Computed values

wurtzite gallium mononitride [P6₃mc, no. 186], Ca(Ga)–Si(Ga) complex, net spin 1 μB at charge +1 and 0 μB at charge 0 by HISS (remark: this method missed its lab check) -> trap level Et − Ev (+/0) 0.58 eV, trap depth Ec − Et (+/0) 3.48 eV